Calculations on a C atom (in C8H11O2Si; bonded to 2 C and Si) of the adsorbed product of the step Si-H* + SiPh(OMe)3 → Si-SiPh(OMe)2* + MeOH on H-covered Si(100)-p(2×1) with all dimers doubly occupied (one H per dimer Si) (θ = 0.85 nm⁻²) with r2SCAN ΔSCF on r2SCAN+rVV10 geometries (remark: its lab check passed, but had no case like this; the product may have lower forms) yield a BE(C 1s) relative to E_vac of the surface prior to adsorption (single-line experimental calibration) of 288.77 eV.
With r2SCAN ΔSCF on r2SCAN+rVV10 geometries, we obtain for a C atom (in C7H13HfN2; bonded to H, 2 C and Hf; one of 5 alike) of the adsorbed product of the step O-Hf(C5H5)(NMe2)2* + NH3 → O-Hf(C5H5)(NH2)(NMe2)* + HNMe2 (earlier: HfCp(NMe2)3 binds at O-H and loses NMe2 as HNMe2) on α-cristobalite SiO2(101) with 4.9 single silanols per nm² (coverage 0.61 per nm²) (remark: its lab check passed, but had no case like this; the product may have lower forms) a BE(C 1s) relative to E_vac of the surface prior to adsorption (single-line experimental calibration) of 290.53 eV.